First-principles data

Formula, Space group, System, Functional, Remark, Result, measured
MoNb₂Ta₅C₈, "C2/m, monoclinic", -, PBEsol, -, "near-Fermi-level density of states (DOS, window half-width ≈ 0.4 eV) 0.330 states/eV per atom", -
SrPt2Ge, P63/mmc, -, r2SCAN, -, computed bandgap 0.0 eV, -
CrNb₃, "Fm3̄m, cubic", -, r2SCAN+SOC, -, "near-Fermi-level density of states (DOS, window half-width ≈ 0.2 eV) 1.244 states/eV per atom; mean carrier speed at the Fermi energy 4.826 10⁵ m/s", -
CaSb₂F₁₂, "C2, monoclinic", "two-dimensional crystal, 1 layer", r2SCAN+D3(BJ), -, average electron effective mass 0.97 m₀, -
B2 potassium fluoride(110), -, 6.7 Å film, r2SCAN, -, electron affinity (EA) 0.3 eV, -
α-trimagnesium dinitride, -, -, DSH, -, computed largest spacing between adjacent energy levels near the Fermi level 3.327 eV; computed E_LUMO − E_HOMO 3.327 eV, band gap 2.8 eV (anti-bixbyite)
PtHf₂Se₄Te₂, -, "iodine incorporated on the tellurium sublattice (next to 2 Hf and 1 Pt) in a sheet, 1 in 10", r2SCAN, doubtful, workfunction 5.3 eV, -
beta-sodium azide(101̄0), -, 7.4 Å film, r2SCAN, -, computed lowest direct band-gap energy E_dir 1.788 eV, -
AlPtCoMn(110), "F4̄3m, cubic", 6.3 Å film, r2SCAN, -, "near-Fermi-level density of states (DOS, window half-width ≈ 0.2 eV) 0.436 states/eV per atom; largest local magnetic moment (spin contribution) 4.022 μ_B", -
indium pyrosilicate, "C2/m, monoclinic", "zinc incorporated on the silicon sublattice, 1 in 8", HSE06, -, computed largest spacing between adjacent energy levels near the Fermi level 2.465 eV; computed E_LUMO − E_HOMO 1.053 eV; net spin magnetic moment per cell 2 μ_B; largest local magnetic moment (spin contribution) 0.566 μ_B, -
CuNiRu, "P3m1, trigonal", "silver incorporated on the ruthenium sublattice, 1 in 9", optB86b-vdW, -, "near-Fermi-level density of states (DOS, window half-width ≈ 0.4 eV) 1.182 states/eV per atom", -
InAgSTe(010), "Cc, monoclinic", 13.0 Å film, r2SCAN, -, surface energy σ 0.3 J/m², -
InZnNiTi(110), "F4̄3m, cubic", 8.7 Å film, MVS, doubtful: so small a gap may close between the k-points, computed bandgap 0.0 eV, -
hexagonal tricopper phosphide, -, "tin incorporated on the phosphorus sublattice, 1 in 6", PBEsol, -, "near-Fermi-level density of states (DOS, window half-width ≈ 0.4 eV) 0.188 states/eV per atom", -
SnGe₂Si₂(001), "C2/m, monoclinic", "11.0 Å film, hydrogen-capped", HSE06, -, nucleus-to-nucleus film thickness excluding hydrogen atoms 10.44 Å; shortest distance between non-H atoms 2.354 Å, -
AlGa₃P₂As₂, "Amm2, orthorhombic", "neutral interstitial arsenic, 32-atom cell", r2SCAN, -, displacement d_max of the most displaced host atom 1.078 Å, -
Mg3V2O8, Cmce, "P substituting for O (site 1 of 3), 1 in 16", PBEsol, -, substitution energy E_sub 7.1 eV, -
Cu₄ZrMg₃, "R3̄m, rhombohedral", "scandium incorporated on the zirconium sublattice, 1 in 4", BEEF-vdW, doubtful: it includes the strain energy of another functional's geometry, substitution energy E_sub -0.3 eV, -
NbTa₃P₈, "P1, triclinic", -, r2SCAN, -, formation energy -0.7 eV per atom, -
MoWS₂Te₂, "Pmm2, orthorhombic", "rhenium incorporated on the molybdenum sublattice (10-fold site), 1 in 4", r2SCAN+rVV10, -, "lattice parameter along the a axis 3.348 Å; lattice constant b 13.56 Å; cell parameter along the c axis 5.807 Å; ⟨d_NN⟩ (dopant site, 2-fold coordination) 2.351 Å; relative variation of the volume per atom -0.008 %", -
MoLi₂OF₅, "Cm, monoclinic", -, PBEsol, "doubtful: differences from other cells or methods may come from unequal k-meshes, smearings or other settings", largest local magnetic moment (spin contribution) 0.510 μ_B, -
Cd₃Mg₂Se₂Te₃(010), "Imm2, orthorhombic", 8.9 Å film, r2SCAN, -, electron affinity (EA) 3.8 eV, -
cadmium monosulfide, "Pmmn, orthorhombic", "arsenic incorporated on the sulfur sublattice (site 1 of 2), 1 in 12", r2SCAN+rVV10, -, substitution energy E_sub 2.5 eV, -
Al₂GaAuLa(100), "Imm2, orthorhombic", 4.3 Å film, r2SCAN+SOC, doubtful, "near-Fermi-level density of states (DOS, window half-width ≈ 0.2 eV) 0.507 states/eV per atom", -